Computed values

crystal  symmetry  system  theory  remark  result  measured
magnesium metasilicate ilmenite  -  -  hybrid DFT (HSE06)  -  theoretical direct band gap 8.306 eV; mh* (harmonic average over directions) 2.126 m0  MgSiO3 (enstatite, Pbca): band gap = 8.8 eV (300 K, normal-incidence specular reflectance)
tetragonal silicon  P4₂/mnm, #136  -  mBJ  -  theoretical direct band gap 2.203 eV  Si (crystalline silicon, Fd-3m): smallest direct gap = 3.35 eV (E0' transition)
orthorhombic SrCuInS₃  Cmcm, #63  -1.5% strain along the [001] axis, no transverse cell relaxation  AK13  -  theoretical direct band gap 1.150 eV  -
orthorhombic Cs₂ZnS₂  Ibam, #72  constrained to the Rb₂ZnS₂ lattice  hybrid DFT (HSE06)  -  theoretical direct band gap 4.054 eV  -
MgZnS2  R3m  -  evGW@r2SCAN  -  theoretical direct band gap 4.527 eV  -
orthorhombic MgHgZnS₃  Imm2, #44  -  DD-r2SCANH  -  theoretical direct band gap 2.603 eV  -
CH3N3O2Se  P-1  at 8 GPa  rVV10  -  theoretical direct band gap 3.053 eV  -
bismuthyl bromide  -  sheet, constrained to the BiOCl lattice  HSE06@PBE  -  theoretical direct band gap 4.138 eV  -
tetragonal ordered In₀.₂Sc₀.₈N  I4/m, #87  -  DFT (LDA)  -  theoretical direct band gap 1.400 eV  -
trigonal Ga₃B₃As₄Sb₂  P3m1, #156  -  SCAN  doubtful: the gap is so narrow that the bands may be crossed or inverted  theoretical direct band gap 0.123 eV  -
PdTeO3  P21/m  +2% biaxial strain in the (001) plane  hybrid DFT (HSE06)  -  theoretical direct band gap 2.623 eV; median energy of optical excitations 7.139 eV  -
tetragonal Sr₄Zr₃O₁₀  I4/mmm, #139  +3% [100] uniaxial strain  hybrid DFT (HSE06)  -  theoretical direct band gap 5.028 eV; energy difference ΔE with respect to the unstrained lattice 9.895 meV atom⁻¹; applied uniaxial stress (σ > 0 for tension) 7.077 GPa  -